Simulation summary

HISS predicts that B on Si's site in α-quartz SiO2 (P3221) (net spin 1 μB at charge 0 and 0 μB at charge -1) has an offset ΔQ of the potential energy curve minima for charge states 0 and -1 of 4.54 amu^½ Å and a maximum atomic displacement between charge states 0 and -1 of 0.64 angstrom.
LAK on r2SCAN geometries gives an O atom (bonded to 1 In and 2 Ga; 2.73 Å from the defect) at an O vacancy (charge +2; the missing O was bonded to 3 In and 1 Ga; nearest metals In at 2.0 Å, Ga at 2.2 Å, In at 2.4 Å, In at 2.8 Å and Zn at 3.5 Å) in low-density non-crystalline InGaZnO4 (mass density 4.75 g/cm³) (remark: such values missed their lab check; a learned potential made the glass) a C_Q (e²qQ/h) of ¹⁷O of 3.72 MHz.
optB88-vdW//r2SCAN+rVV10 predicts that the reaction SiMe2Cl2 → SiC2H6Cl* + Cl* (SiMe2Cl2 = dichlorodimethylsilane) on a-Si3N4 with 4.3 NH2/nm² and 4.3 NH/nm² (1.16 nm² of surface per supercell) (remark: r2SCAN+rVV10 missed its lab check on barriers; its edge-sharing tetrahedra may be unusually reactive; one patch of a glass that a learned potential made; the slab has a lower form) has a reaction barrier from the adsorbed state of 0.78 eV and an apparent barrier (transition state vs. separated reactants) of 0.09 eV.
r2SCAN on r2SCAN+rVV10 geometries predicts that a C atom (bonded to 2 H, N and C; one of 4 alike) of intact adsorbed Hf(NEtMe)4 on (-111)-oriented monoclinic HfO2 after surface hydroxylation (2.3 × 10¹⁴ terminal and 2.3 × 10¹⁴ bridging OH groups/cm²) (θ = 0.76 nm⁻²) has a Bader atomic charge q(C) in the electronic ground state of 0.45 e, a C Bader charge (core-hole state, incl. hole charge) of -0.75 e, an increase in the adsorbate's Bader electron population with the core hole (an overestimate of the charge transfer) of 0.17 and a spread of the C 1s initial-state shifts across like atoms (highest minus lowest) of 0.42 eV.
r2SCAN+rVV10 predicts that F adatom on a bare Mo(110) slab (θ = 0.89 nm⁻²) (remark: this method missed its lab check) has an adsorption energy (negative if bound) of -5.15 eV and an adsorption energy relative to ½ F2 of -4.29 eV.
r2SCAN+rVV10 predicts that a gain peak (mostly the symmetric B-H stretch of BH2 bonded to Si) in the infrared difference spectrum (after less before, reacting groups only, field normal to the surface, 20 cm-1 line width) of the step BH3(g) → BH2* + H* (at an adatom and the nearest rest atom (bare Si and bare Si)) on clean Si(111)-2×2 with adatoms (computational cell 1.5 nm² in area) (remark: the product may have lower forms) has a harmonic normal-mode frequency of 2557 cm⁻¹.